First-principles data

r²SCAN gives half-Heusler ZrPdGe (F-43m) a formation energy of -0.9 eV/atom.
r²SCAN predicts that the (101) surface of alpha-TeO2 (P41212) has a surface energy σ of 0.4 J/m2.
perturbation theory (r2SCAN) predicts that monoclinic ordered W0.5Mo0.5O3 (Pc) (temperature: 900, bands: hse06, carriers: electrons, doping: 19) has an electronic relative permittivity εel provided to AMSET of 5.4.
r²SCAN gives cubic ScCoSb (F-43m) a cell volume per atom of 19 Å^3/atom.